Calculated properties

orthorhombic LiZn(CO$_{3}$)(OH) (space group Pmn2$_{1}$), Li vacancy (V$_{Li}$) by DD-RSH-CAM (remark: further charges may be stable) → transition level above valence band (+1/-1) 2.77 eV, transition level below conduction band (+1/-1) 6.26 eV
α-P3N5 (space group C2/c), S on N's site, site 4a at 0 0 0, in equilibrium with the phases into which the crystal would decompose by r2SCAN with HSE06 band edges → formation energy with Fermi level at valence band top (charge +1) -0.22 eV, formation energy with Fermi level at valence band top (charge 0) 2.88 eV, formation energy with Fermi level at valence band top (charge -1) 5.72 eV, formation energy with Fermi level at valence band top (charge -2) 9.15 eV, formation energy with Fermi level at valence band top (charge -3) 12.34 eV
wolframite-type GaTaO$_{4}$, Ta on the Ga site (Ta$_{Ga}$) by HSE06 → transition level above valence band (+2/+1) 4.38 eV, transition level below conduction band (+2/+1) 0.80 eV, transition level above valence band (+1/0) 4.79 eV, transition level below conduction band (+1/0) 0.39 eV, transition level above valence band (0/-1) 5.04 eV, transition level below conduction band (0/-1) 0.14 eV
Sr2FeO3F (space group P4/nmm), neutral Sr vacancy, site 2c at 0.25 0.25 0.38, Sr-rich by r2SCAN+U → defect formation energy 7.47 eV
(1 0 1)-oriented tetragonal MgCdSi$_{2}$As$_{4}$ surface (space group I$\bar{4}$), half a plane of As termination above Mg, from the bulk band edges by r2SCAN → electron affinity 3.26 eV
Cu$_{3}$V$_{0.5}$P$_{1.5}$O$_{8}$ (space group P$\bar{1}$), chemically disordered alloy by r2SCAN → mean sizes of spin moments in atomic spheres (Cu) 0.68 μB
antifluorite Ca$_{2}$Ge, Ge-site N (N$_{Ge}$) by DD-RSH-CAM → transition level above valence band (+1/0) 1.08 eV, transition level below conduction band (+1/0) 0.02 eV
monoclinic SbS$_{2}$ (space group C2/m) by r2SCAN+rVV10 → energy of formation -0.24 eV/atom